Q: What does r2SCAN meta-GGA give for BaSr4Au2O8 (I4/mmm) (temperature: 300, carriers: electrons, doping: 19)?
A: The electron drift mobility along the second-best axis at T = 300 K from AMSET is 30 cm² V⁻¹ s⁻¹, the ratio of POP to total scattering rate for electrons in the pristine crystal at T = 300 K is 100 %, the electron POP scattering rate at 300 K (undoped crystal) is 128.4 per ps, the electron mobility at n = 10¹⁹ cm⁻³ and 300 K (AMSET) is 38 cm² V⁻¹ s⁻¹, the σ (AMSET, ne = 10¹⁹ cm⁻³, T = 300 K) is 60 S/cm and the maximum n-type power factor along the best axis at 300 K (AMSET) is 5.6 μW/(cm K²).